Simulation summary

| Formula | System | Theory | Remark | Infrared intensity (per cell, summed over both in-plane directions) [km/mol] |
|---|---|---|---|---|
| hydroxylated (101) face of α-cristobalite SiO$_2$ with 4.9 OH nm⁻² present as single silanols | band of the rock of CH3 bonded to N (the 3rd highest in wavenumber of 4 such; 2 modes per cell) at the reacting site after the step O-H* + SiMe2(NMe2)2 → O-SiMe(NMe2)2* + CH4, 1.6 nm² cell | DFT-PBEsol | not checked against measurements; the product may have lower forms; rough, from few k-points | 17 |